{"formula": "β-Si3N4(0001) with 6.0 NH2 and 6.0 NH per nm²", "case": "etch step (*N)2(*NH)SiF + HF(g) + H2O(g) → (*N)(*NH)SiF2 + *NH + H2O(g) (HF breaking the Si-N back bond (to *N), with H2O as the proton's relay), 1.50 nm² cell", "xc": "ωB97M-V//r2SCAN+rVV10 with a CCSD(T) cluster correction", "remark": "r2SCAN+rVV10 missed its lab check on barriers; a barrierless path may exist; a higher saddle may lie on the way; the saddle covers only a later part of the step; the saddle covers only part of the step", "reverse barrier (from the adsorbed products) [eV]": 0.43}
{"formula": "cubic strontium titanate", "case": "In_Ti center", "xc": "r2SCAN with HSE06 band edges", "remark": "this method missed its lab check", "highest stable charge [e]": 1, "lowest stable charge [e]": -1}
{"formula": "carbon ingress at the θ-CuAl2(001) surface with Al termination", "case": "1.4 C atoms/nm², from the lowest-energy site within 2.15 Å below the surface to the lowest-energy site at a depth of 2.15–5 Å", "xc": "RPBE + harmonic transition-state theory on rescaled rev-vdW-DF2 geometries and vibrations", "remark": "not checked against measurements", "log10 of the rate constant in s⁻¹ (200 °C)": 8.4, "log10 of the rate constant in s⁻¹ (300 °C)": 9.2, "log10 of the rate constant in s⁻¹ (400 °C)": 9.8}
{"formula": "vanadium aluminum carbide (V2AlC)", "sg": "P6_3/mmc, no. 194", "case": "bound Cl–vacancy pair, with the vacancy on the V site,, Cl coordinated by 3 V, one Al displaced from its lattice site onto the V sublattice", "xc": "DFT (r2SCAN)", "remark": "rough, from a coarse k-mesh", "relaxation volume [Å³]": 7.3}
{"formula": "tungsten (W)", "sg": "Im-3m, no. 229", "case": "periodically ordered alloy containing 1 Au_W per 16 W lattice sites, W15Au cell in Pm-3m, no net charge, uniaxial-stress tension in [100], other stress components zero", "xc": "RPBE", "true tensile stress (at 1% tensile strain) [GPa]": 3.00, "true tensile stress (at 2.5% tensile strain) [GPa]": 6.99, "true tensile stress (at 5% tensile strain) [GPa]": 12.5, "true tensile stress (at 7.5% tensile strain) [GPa]": 16.4, "true tensile stress (at 10% tensile strain) [GPa]": 18.2, "true tensile stress (at 12.5% tensile strain) [GPa]": 18.5}
{"formula": "thermal ALD, film: Ni2Al3, starting surface: Ni2Al3(10-11), Al-terminated, pulse sequence: Ni(CH2CHCH2)2, Al(C2H5)3", "case": "doses: 10 Pa for 2 s then 100 Pa for 10 s, with 5 s purges", "xc": "a mean-field microkinetic model on rev-vdW-DF2 (worse than guessing on published processes)", "remark": "this model missed its lab check; growth from the precursor alone may be false; the precursor already loosens a ligand as it lands; the model has no sink for the precursor's carbon, so any that stays limits growth; saturation is unsure, as dense layers rebuild the surface; no growth of Ni2Al3, with solid C favoured; that may be false, as this functional puts deposition too far uphill; the co-reactant alone keeps depositing its own metal; a gap in growth may be false, as a full layer can jam in the model", "net Al growth per cycle (200 °C) [atoms/nm²]": 0.00, "net Ni growth per cycle (200 °C) [atoms/nm²]": 0.00, "net Al growth per cycle (300 °C) [atoms/nm²]": 0.00, "net Ni growth per cycle (300 °C) [atoms/nm²]": 0.00}
{"formula": "amorphous In-Ga-Zn oxide (In:Ga:Zn = 5:1:3)", "case": "O atom (bonded to 3 In and 1 Zn; 2.66 Å from the defect) at interstitial H (charge -1; as a hydroxyl; nearest metals Zn at 2.5 Å, Zn at 2.8 Å, In at 2.8 Å, In at 2.8 Å and Zn at 2.8 Å)", "xc": "LAK on r2SCAN geometries", "remark": "such values missed their lab check; a learned potential made the glass; it may ionize in a larger cell; metals trap two of the electrons, and in HSE06 such forms are almost never as stable as charge +1; includes a lasting rearrangement of the glass", "quadrupole coupling C_Q of ¹⁷O [MHz]": 2.95}
{"formula": "In-Ga-Zn oxide (amorphous, 1:4:1 metal atomic ratio)", "case": "O atom (bonded to 3 Ga at 1.84 to 1.98 Å), undefected host, quenched structure no. 8", "xc": "LAK on r2SCAN geometries", "remark": "such values missed their lab check; a learned potential made the glass", "quadrupole coupling C_Q of ¹⁷O [MHz]": 5.29}
{"formula": "HfZrO4", "sg": "Pc", "case": "Ge on Hf's site, net spin 1 μB at charge -1 and 0 μB at charge -2", "xc": "hybrid DFT (HSE06)", "remark": "one charge is never the lowest (negative U); such barriers missed their lab check, and real ones can be far lower", "classical capture barrier from the configuration-coordinate curves (electron capture at charge -1) [eV]": 0.15, "Marcus capture barrier (electron capture at charge -1) [eV]": 0.11}
{"formula": "bare Si(100), with buckled dimers (p(2×2))", "case": "N atom (bonded to 2 C and Hf; one of 2 alike) of intact adsorbed Hf(NEtMe)4, coverage 0.42 per nm²", "xc": "r2SCAN+rVV10", "bond length N-C [Å]": 1.46, "bond length N-Hf [Å]": 2.04, "height above the adsorbate-free surface's top heavy atom [Å]": 3.5}
{"formula": "one yttrium atom on an unsupported 1T-PtSe2 monolayer with two selenium vacancies, one on each side, at the closest possible distance", "case": "in its adsorbed configuration", "xc": "r2SCAN+rVV10", "Bader charge of Y [e]": 1.86, "Hirshfeld moment of Y [μB]": 0.07, "net spin moment [μB]": 1, "shortest Y-Pt distance [Å]": 2.60, "shortest Y-Se distance [Å]": 2.82}
{"formula": "gas-phase proton-transfer reaction Ta(OH)2Cl3 + H2O → Ta(OH)3Cl2 + HCl", "xc": "transition-state theory with Eckart tunneling on CCSD(T)//ωB97X-D3(BJ)", "remark": "the same calculation in ωB97M-V missed its lab check on rates; its basis overbinds saddles with such heavy atoms, so the barrier is probably too low", "log10 of the rate constant in cm³ molecule⁻¹ s⁻¹ (100 °C, high-pressure limit)": -14.4, "log10 of the rate constant in cm³ molecule⁻¹ s⁻¹ (200 °C, high-pressure limit)": -14.2, "log10 of the rate constant in cm³ molecule⁻¹ s⁻¹ (300 °C, high-pressure limit)": -14.1, "log10 of the rate constant in cm³ molecule⁻¹ s⁻¹ (400 °C, high-pressure limit)": -13.9}
{"formula": "quartz (silica)", "sg": "P3_221, no. 154", "case": "Ge_Si–Sn_Si center, charge -1, spin 1/2, about C1 symmetry, nucleus: O with 1 Si at 1.61 Å and 1 Ge at 1.75 Å, 3.33 Å from the atom with the most spin", "xc": "hybrid DFT (HSE06)", "remark": "a lower, rearranged state exists", "isotropic ¹⁷O hyperfine coupling a [MHz]": -35.2, "axial ¹⁷O hyperfine coupling b (A∥ = a + 2b) [MHz]": -1.89, "quadrupole coupling eQVzz/h of ¹⁷O [MHz]": -6.42, "field-gradient asymmetry η": 0.32, "net spin on the atom (in its Voronoi cell) [electrons]": 0.035, "net s spin on the atom (in its PAW sphere) [electrons]": 0.004}
{"formula": "BN", "sg": "F-43m", "case": "Mg on B's site next to interstitial H, charge -1, spin 1/2, about C3v symmetry, nucleus: Mg with 1 H at 1.67 Å and 4 N at 1.80 to 1.85 Å, part of the defect, 1.67 Å from the atom with the most spin", "xc": "DD-PBE0 on HSE06 geometries", "remark": "this charge is never the stable one; the isotropic part lacks core polarization", "isotropic ²⁵Mg hyperfine coupling a [MHz]": 2.50, "axial ²⁵Mg hyperfine coupling b (A∥ = a + 2b) [MHz]": -1.56}
{"formula": "(2×1)-reconstructed Ge(100) surface with each dimer atom capped by a single Br", "case": "etch step (*Ge)2(*GeBr)GeBr + HCl(g) → (*Ge)2GeBrCl + *GeHBr (HCl breaking the Ge-Ge dimer bond), periodic slab with a lateral area of 1.28 nm²", "xc": "HSE06-D3(BJ)//r2SCAN+rVV10", "remark": "its k-points omit Γ, so the gap may be too wide", "theoretical gap of the thin slab with its surface states (before the step) [eV]": 1.64, "highest occupied level of the slab (before the step, relative to vacuum) [eV]": -6.29, "lowest unoccupied level of the slab (before the step, relative to vacuum) [eV]": -4.66, "theoretical gap of the thin slab with its surface states (at the transition state) [eV]": 1.36, "theoretical gap of the thin slab with its surface states (with the products adsorbed) [eV]": 1.64}
{"formula": "wurtzite AlN", "sg": "P63mc", "case": "Sr on Al's site, net spin 2 μB at charge +1 and 1 μB at charge 0", "xc": "DFT (r2SCAN)", "remark": "such barriers missed their lab check, and real ones can be far lower", "classical capture barrier from the configuration-coordinate curves (hole capture at charge 0) [eV]": 0.01, "Marcus capture barrier (hole capture at charge 0) [eV]": 0.01}